* chlorinated rutile TiO2(110), with 2.6 terminal Cl and 2.6 bridging Cl per nm², surface Ti atom (bonded to 5 O, and to S of the adsorbate; 2.6 Å below the adsorbate-free surface's top heavy atom) beside intact adsorbed EtSH, surface coverage 0.87 nm⁻²: HSE06 ΔSCF on r2SCAN+rVV10 geometries (remark: its lab check passed, but had no case like this; the substrate's Ti line converged slowly; less sure, as electrons probably drifted into a level that the hole pulls down; less sure for a transition metal in a compound) titanium 2p3/2 core-electron binding energy shift (ΔCEBE) from the same level in the substrate -0.21 eV
* non-crystalline In-Zn oxide of metal composition In:Zn = 5:1, O atom (bonded to 3 In and 1 Zn; 3.11 Å from the defect) at an O vacancy (charge +2; the missing O was bonded to 3 In; nearest metals In at 2.5 Å, In at 2.6 Å, In at 2.6 Å, In at 3.4 Å and In at 3.4 Å): HSE06 on r2SCAN geometries (remark: such values missed their lab check; a learned potential made the glass) ¹⁷O quadrupolar coupling constant C_Q 3.37 MHz
* reaction Zr(CH3)2Cp2* → Zr(CH2)(CH3)Cp2* + H* on Si-terminated ZrSi2(021) (axes c < a < b): RPBE//rev-vdW-DF2 Ea from the adsorbed reactant 0.89 eV, ETS relative to the gas-phase reactant 0.97 eV
* non-crystalline Ga-Zn oxide of metal composition Ga:Zn = 1:5, O atom (bonded to 1 Ga and 3 Zn; 3.75 Å from the defect) at interstitial H (charge +1; as a hydroxyl; nearest metals Zn at 2.4 Å, Ga at 2.5 Å, Zn at 2.6 Å, Zn at 2.6 Å and Zn at 2.8 Å): r²SCAN (remark: such values missed their lab check; a learned potential made the glass; includes a lasting rearrangement of the glass; the sign means little, as η is near 1) ¹⁷O quadrupolar coupling constant C_Q 2.99 MHz, quadrupole asymmetry parameter η 0.95
* non-crystalline Ga-Zn oxide of metal composition Ga:Zn = 5:1, Ga atom (bonded to 4 O; 2.56 Å from the defect) at an O vacancy (charge +2; the missing O was bonded to 2 Ga and 1 Zn; nearest metals Zn at 2.1 Å, Ga at 2.4 Å, Ga at 2.6 Å, Ga at 2.9 Å and Ga at 3.2 Å): LAK on r2SCAN geometries (remark: such values missed their lab check; a learned potential made the glass) ⁷¹Ga QCC (C_Q) 25.0 MHz
* the reaction Mo((CH3)3CN)2(N(CH3)2)2* → Mo((CH3)3CN)2(N(CH3)2)* + N(CH3)2* on Si-terminated tetragonal MoSi2(112) precovered with 3.6 I per nm², 1.65 nm² cell: optB88-vdW//rev-vdW-DF2 (remark: the same calculation in rev-vdW-DF2 missed its lab check on clean surfaces' barriers; no saddle was found on the path) forward barrier on the proposed reaction coordinate, measured from the adsorbed reactant 0.91 eV
* amorphous Ga-Zn oxide (Ga:Zn = 1:2), Zn atom (bonded to 4 O; 3.32 Å from the defect) at an O vacancy holding one H (charge -1; as H on metal; the missing O was bonded to 3 Ga; nearest metals Ga at 1.5 Å, Ga at 1.9 Å, Ga at 2.0 Å, Zn at 2.5 Å and Zn at 3.4 Å): r²SCAN (remark: not checked against measurements; a learned potential made the glass; it may ionize in a larger cell; metals trap two of the electrons, and in HSE06 such forms are almost never as stable as charge +1; without the cell's charged background, about 0.2 eV higher per unit of positive charge; with the core hole its sign may differ) initial-state Zn 1s core-level binding energy shift relative to the Zn average in the defect-free film -0.22 eV, Zn 1s binding energy shift in the initial-state approximation, relative to the same atom without the defect -0.10 eV
* amorphous In-Ga-Zn-O (In:Ga:Zn = 1:4:1), O atom (bonded to 1 In and 2 Ga; 3.37 Å from the defect) at an O vacancy (charge +2; the missing O was bonded to 3 Ga; nearest metals Ga at 1.6 Å, Ga at 2.3 Å, Ga at 3.0 Å, Ga at 3.2 Å and Ga at 3.3 Å): r²SCAN (remark: such values missed their lab check; a learned potential made the glass; includes a lasting rearrangement of the glass) ¹⁷O quadrupolar coupling constant C_Q 4.01 MHz, quadrupole asymmetry parameter η 0.30
* O_C defect near the polar-face SiO₂/4H-SiC interface, interface 2: SiO₂ on the (0001̄) C-polar face of 4H-SiC, site 6.2 Å into the 4H-SiC, 4 Si neighbours: HSE06 (remark: one site in one model; this method missed its lab check) effective correlation energy U (negative for negative-U behavior), charge state +1 0.30 eV
* O adsorbed at 0.8 per nm² on Ge(100)-(2×1) with one H terminating each dimer atom, surface area of 1.28 nm² per cell: RPBE//r2SCAN+rVV10 (remark: r2SCAN+rVV10 missed its lab check on level shifts) surface-modification-induced change in vacuum level relative to the electrostatic potential at the slab center 0.01 eV
* a-Ga₂O₃, O atom (bonded to 3 Ga; 2.80 Å from the defect) at an O vacancy holding one H (charge -1; as H on metal; the missing O was bonded to 3 Ga; nearest metals Ga at 1.7 Å, Ga at 1.7 Å, Ga at 2.0 Å, Ga at 3.3 Å and Ga at 3.3 Å): HSE06 on r2SCAN geometries (remark: such values missed their lab check; a learned potential made the glass; metals trap two of the electrons) ¹⁷O quadrupolar coupling constant C_Q 3.72 MHz
* reactant complex of the gas-phase ligand exchange NbCp(CO)4 + Al(CH3)3 → Nb(CH3)(CO)4 + Al(CH3)2Cp, spin multiplicity 1: ωB97X-D3(BJ) Al-C bond distance (bond that forms during the reaction) 2.67 Å, Mayer bond index of the Al-C bond that the reaction creates 0.17